Simulation summary

r2SCAN+U gives Ag₃Mn₄ZrO₁₂ (#204) a number of 4d electrons per silver atom in filled states of 9.5, an occupied Ag 4d band centre relative to EF of -3.62 eV, a number of 3d electrons per manganese atom in filled states of 4.8, an occupied Mn 3d band centre relative to EF of -4.70 eV, a number of 4d electrons per zirconium atom in filled states of 1.7 and an occupied Zr 4d band centre relative to EF of -4.06 eV.
r2SCAN+U predicts that Sr₆CrRu₂O₁₂ (#12) has a number of 3d electrons per chromium atom in filled states of 4.1, an occupied Cr 3d band centre relative to EF of -3.32 eV, a number of 4d electrons per ruthenium atom in filled states of 5.8, an occupied Ru 4d band centre relative to EF of -4.73 eV, a number of 2p electrons per oxygen atom in filled states of 5.1 and an occupied O 2p band centre relative to EF of -3.76 eV.
r²SCAN gives LiAc₂RuO₆ (#12) a number of 6d electrons per actinium atom in filled states of 1.0, an occupied Ac 6d band center relative to the valence band maximum of -3.14 eV, a number of 5f electrons per actinium atom in filled states of 0.4, an occupied Ac 5f band center relative to the valence band maximum of -2.73 eV, a number of 4d electrons per ruthenium atom in filled states of 5.5 and an occupied Ru 4d band center relative to the valence band maximum of -4.20 eV.
r²SCAN predicts that Ba₂AgGa₃ (#69) has a number of 4p electrons per gallium atom in filled states of 2.7 and an occupied Ga 4p band centre relative to EF of -1.93 eV.
r2SCAN+U gives ZrGeMoO₆ (#102) a number of 4d electrons per zirconium atom in filled states of 1.7, an occupied Zr 4d band center relative to the valence band maximum of -4.51 eV, a number of 4s electrons per germanium atom in filled states of 0.6, an occupied Ge 4s band center relative to the valence band maximum of -8.68 eV, a number of 4p electrons per germanium atom in filled states of 0.9 and an occupied Ge 4p band center relative to the valence band maximum of -5.90 eV.
r2SCAN+rVV10 gives C12H8ClN3OS (P-1) a number of 2p electrons per nitrogen atom in filled states of 3.1, an occupied N 2p band center relative to the valence band maximum of -5.71 eV, a number of 3p electrons per sulfur atom in filled states of 4.4, an occupied S 3p band center relative to the valence band maximum of -1.63 eV, a number of 3p electrons per chlorine atom in filled states of 5.1 and an occupied Cl 3p band center relative to the valence band maximum of -3.78 eV.
r2SCAN+U gives AgNi(SO₄)₂ (#2) a number of 4d electrons per silver atom in filled states of 9.5, an occupied Ag 4d band center relative to the valence band maximum of -2.43 eV, a number of 3d electrons per nickel atom in filled states of 8.2, an occupied Ni 3d band center relative to the valence band maximum of -2.46 eV, a number of 3p electrons per sulfur atom in filled states of 1.2 and an occupied S 3p band center relative to the valence band maximum of -6.45 eV.
r²SCAN predicts that Ba₂In₆Ge₃ (#189) has a number of 4s electrons per germanium atom in filled states of 1.5, an occupied Ge 4s band centre relative to EF of -8.17 eV, a number of 4p electrons per germanium atom in filled states of 3.1 and an occupied Ge 4p band centre relative to EF of -2.72 eV.
r²SCAN gives Hf₂Pd₃Zn₂ (#12) a number of 5d electrons per hafnium atom in filled states of 3.0, an occupied Hf 5d band centre relative to EF of -2.96 eV, a number of 4d electrons per palladium atom in filled states of 9.2, an occupied Pd 4d band centre relative to EF of -4.01 eV, a number of 3d electrons per zinc atom in filled states of 10 and an occupied Zn 3d band centre relative to EF of -7.67 eV.
r2SCAN+rVV10 predicts that NpBr₄F (#87) has a number of 2p electrons per fluorine atom in filled states of 5.4 and an occupied F 2p band center relative to the valence band maximum of -5.09 eV.
r2SCAN+rVV10 predicts that Ca2In3PaTe6 (C2/m) has a number of 5s electrons per indium atom in filled states of 1.9, an occupied In 5s band center relative to the valence band maximum of -3.52 eV, a number of 5p electrons per indium atom in filled states of 1.1, a number of 6d electrons per protactinium atom in filled states of 3.0, a number of 5f electrons per protactinium atom in filled states of 1.7 and an occupied Pa 5f band center relative to the valence band maximum of -1.42 eV.
r2SCAN+rVV10 predicts that C17H16N2O4 (P-1) has a number of 2p electrons per carbon atom in filled states of 2.7, an occupied C 2p band center relative to the valence band maximum of -4.95 eV, a number of 1s electrons per hydrogen atom in filled states of 0.7, an occupied H 1s band center relative to the valence band maximum of -5.62 eV, a number of 2p electrons per oxygen atom in filled states of 4.4 and an occupied O 2p band center relative to the valence band maximum of -3.94 eV.
r²SCAN predicts that Ba₅Hg (#12) has a number of 5p electrons per barium atom in filled states of 6.0, an occupied Ba 5p band centre relative to EF of -14.65 eV, a number of 5d electrons per mercury atom in filled states of 10 and an occupied Hg 5d band centre relative to EF of -7.35 eV.
r²SCAN gives Gd₂FeCo₂ (#71) a number of 5d electrons per gadolinium atom in filled states of 2.4, an occupied Gd 5d band centre relative to EF of -2.07 eV, a number of 4f electrons per gadolinium atom in filled states of 7.0, an occupied Gd 4f band centre relative to EF of -5.04 eV, a number of 3d electrons per iron atom in filled states of 6.7 and an occupied Fe 3d band centre relative to EF of -2.56 eV.
r2SCAN+rVV10 gives Rb₇K₅O₆ (#38) a number of 4p electrons per rubidium atom in filled states of 6.0, an occupied Rb 4p band center relative to the valence band maximum of -11.09 eV, a number of 3p electrons per potassium atom in filled states of 6.0, an occupied K 3p band center relative to the valence band maximum of -13.53 eV, a number of 2p electrons per oxygen atom in filled states of 5.4 and an occupied O 2p band center relative to the valence band maximum of -0.39 eV.
r²SCAN predicts that Y₄Co₃Ni (#25) has a number of 4d electrons per yttrium atom in filled states of 2.1, an occupied Y 4d band centre relative to EF of -1.85 eV, a number of 3d electrons per cobalt atom in filled states of 7.9, an occupied Co 3d band centre relative to EF of -2.06 eV, a number of 3d electrons per nickel atom in filled states of 8.9 and an occupied Ni 3d band centre relative to EF of -2.06 eV.